MACE-MPA-0 (machine-learned potential) gives Pb₇SnRu (space group P6̄) (remark: doubtful: the cell and its end members may not have kept one structure) an energy of mixing from RuSn8 and RuPb8 in the P-62m structure of 24.11 meV/atom. HSE06 gives the (010) surface of BaMgSi (space group Pnma) (11.9 Å film) a computed smallest direct gap of 0.441 eV. r2SCAN predicts that the (010) surface of La4Br5Cl (space group C2/m) (8.0 Å film) has a surface energy of 0.52 J/m2. HSE06 gives the (100) surface of Hg₂MgSe₃ (space group Imm2) (d_slab = 10.8 Å) an electron affinity of 4.37 eV. SOGGA gives a thin (001)-oriented layer of Cu₅Pt₆Sb (≈12-Å-thick layer with the outermost Cu substituted by Au, indices in the ordered crystal's lattice basis) a computed band gap of 0.00 eV. PBEsol predicts that the (100) surface of SnIrBaGe (space group P4/nmm) (d_slab = 6.3 Å) has a work function of 2.83 eV. HSE06 gives carbon on the zinc site in stannite ZnCu₂GeTe₄ (substitution level 1/4) a computed gap between filled and empty levels of 0.000 eV. PBEsol gives nickel on the cobalt site in InCoMn₂ (space group F4̄3m) (substitution level 1/8) (remark: doubtful) a substitution energy of -0.16 eV.